DFT results

Crystal & Space group & Theory & Result \\
\hline
A-site-ordered perovskite Cu3Mn4ThO12 & - & r2SCAN+U & nearest neighbours (Mn–O) 1.95 Å; nearest neighbours (Cu–O) 1.98 Å; nearest neighbours (Th–O) 2.55 Å \\
RbOsF6 & R-3 & HSE06 & theoretical least direct gap 3.83 eV \\
Mg4Ru & I4/m & r2SCAN & reflectance (450 nm) 61 %; reflectance (550 nm) 47 %; reflectance (633 nm) 46 %; reflectance (650 nm) 46 % \\
Ra2Fe2OSe2F2 & I4/mmm & r2SCAN & formation energy -2.2 eV per atom \\
FePt3 & I4/mmm & r2SCAN & states at Fermi level with spin-orbit coupling 0.73 per eV per atom; cohesive energy with spin-orbit coupling 5.25 eV/atom \\
NiAgBi2 & P-3m1 & r2SCAN & width of hyperbolic range 0.00 eV; mean interband ε2 from 800 to 2500 nm 45 \\
SrCaZnIn & F-43m & r2SCAN & plasma frequency 5.02 eV; rms Fermi velocity 7.28 ×10⁵ m/s; resistivity times mean free path 14.8 ×10⁻¹⁶ Ω m² \\
GdCuS2 & P21/c & r2SCAN shifted to the HSE06 gap & theoretical onset above band gap 0.05 eV; onset of direct absorption at 10 per μm 2.75 eV; direct absorption at 589 nm 0.00 per μm; efficiency of an ideal solar cell 0.5 μm thick by direct absorption 17.1 % \\
Ti2AuIn & P4/mmm & r2SCAN & colour CIELAB (L*) 74; colour CIELAB (a*) -1; colour CIELAB (b*) 2; colour CIELAB (C*) 2 \\
ordered Mg0.5Zn0.5Se & Pmn21 & r2SCAN+rVV10 & electron mass (along a) 0.17 m_e; electron mass (along c) 0.19 m_e; electron mass (along b) 0.19 m_e \\
KReF5 & C2/c & r2SCAN shifted to the HSE06 gap & onset of direct absorption at 1 per μm 4.03 eV; theoretical onset above band gap 0.76 eV; onset of direct absorption at 10 per μm 4.18 eV; direct absorption at 589 nm 0.00 per μm; efficiency of an ideal solar cell 0.5 μm thick by direct absorption 0.1 % \\
Li4ScSbO6 & C2 & r2SCAN shifted to the HSE06 gap & refractive index at long wavelengths 1.83; electronic permittivity 3.34; refractive index at 589 nm 1.85; birefringence at long wavelengths 0.047; birefringence at 589 nm 0.051; Abbe number 46 \\